Simulation summary

formula; space group; method; remark; energy relative to the composition-weighted average of Ba2SH2 and Sr2SH2 in their P-3m1 forms [meV/atom]
BaSrSH2; C2/m; DFT-LDA; doubtful: it includes the strain energy of another functional's geometry; 11.72
Ba3SrS2H4; Cm; HSE06 hybrid DFT; doubtful: it includes the strain energy of another functional's geometry; 9.801